According to r2SCAN+rVV10, Ga-doped polar orthorhombic ZrO2 (Pca2₁) with Ga on 6.25% of cation sites and charge-compensating vacancies on 1.56% of O sites (Zr30Ga2O63 SQS supercell, one configuration, matched to the polar phase's (111) plane at +3% biaxial strain, own lowest-energy orientation) (remark: the best-oriented polar phase is strongly distorted) has an effective coordination number of Ga of 4.9, a mean bond length of Ga of 1.965 Å, an effective coordination number of Zr of 6.4, a mean bond length of Zr of 2.141 Å, an effective coordination number of O of 3.2 and a mean bond length of O of 2.132 Å.